When B at the Σ27(115)[1-10] STGB in fcc Cu (one solute atom per 1.00 nm²) is calculated with r2SCAN meta-GGA (remark: this method missed its lab check), the segregation energy from an interstitial site in bulk Cu (negative if bound) (most stable site) is -1.01 eV.

When B at the coincidence interface of Cu(111) with Ta-terminated trigonal Ta2N(0001) (substituting on the most open Cu site, one solute atom per 0.72 nm², matched at 13:9 surface cells, rotated by 13.9°, Ta2N strained by -1.2% and -1.2%) is calculated with r2SCAN meta-GGA (remark: not checked against measurements; an idealized interface, with no sites tried inside the Ta2N), the segregation energy from an interstitial site in bulk Cu (negative if bound) is -1.10 eV.